First-principles data

r2SCAN meta-GGA gives K2NiF4-type rubidium tetrafluorozincate (remark: without LO-TO splitting) a highest optical phonon frequency at Γ of 371 1/cm.
r2SCAN meta-GGA predicts that ordered Hf0.5Zr2.5As4 (space group No. 82) has a density of states N(E) averaged over approximately E_F ± 0.4 eV of 0.201 states/eV per atom, a Γ-point frequency of the computational cell's topmost phonon branch of 220.3 1/cm and an E_mix (ref. Hf3As4 and Zr3As4, both I-43d) of -0.091 meV atom⁻¹.
GFN1-xTB (tight binding) predicts that GaAl2PAs2 (space group I-4m2) has an elastic constant C44 of 41.94 GPa, an isotropic Poisson ratio (VRH) of 0.286, a H_V (empirical estimate) of 4.886 GPa, a polycrystalline longitudinal sound velocity of 5.331 km s⁻¹, a polycrystalline transverse sound velocity of 2.918 km s⁻¹ and a Debye temperature from elastic constants of 344.8 K.
DFT (PBEsol) predicts that In2B2NSb3 (space group P3m1) has a ΔH_f of 0.30 eV atom⁻¹.